DFT results

Within DFT-HSE06, wurtzite Al0.67Sc0.33N co-doped with Hf on 8.33% of cation sites and C on 8.33% of anion sites (zero external stress, random alloy modelled by one Al28Sc16Hf4C4N44 SQS) (remark: the same calculation in r2SCAN+rVV10 missed its lab check) is found to have a k_t² of 26.6 %. Within DFT-r2SCAN, wurtzite GaN with As on 4.17% of the anion sites (stress-free, Ga48N46As2 cell) (remark: not checked against measurements) is found to have a k_t² of 1.4 %.